ScAl$_7$N$_8$ (Cm), Re$_\text{Al}$, atomically ordered alloy, substitution at the 2a Wyckoff site, 4 neighbouring N atoms, average site–N distance 1.91 Å
functional: r²SCAN
remark: this charge state isn't settled
nearest-neighbour Re–N distance, charge state +1: 1.96 Å
Δr(Re) from the lattice site, q = +1: 0.36 Å
nearest-neighbour Re–N distance, charge state 0: 1.98 Å
Δr(Re) from the lattice site, q = 0: 0.40 Å
nearest-neighbour Re–N distance, charge state -1: 1.96 Å
Δr(Re) from the lattice site, q = -1: 0.44 Å